Simulation summary

r2SCAN on r2SCAN+rVV10 geometries run on hydroxylated monoclinic HfO2(001), with 7.6 bridging OH per nm², surface Hf atom (bonded to 6 O, and to O of the adsorbate; 1.0 Å below the adsorbate-free surface's top heavy atom) beside reacted acetylacetone (enol) (split into C5H7O2 (on Hf) and H (on O)), coverage 0.95 per nm² (remark: other products may be lower) finished: Hf Bader charge (ground state) = 2.69 e, QTAIM charge of Hf in the presence of the core hole, including the hole's charge = 2.83 e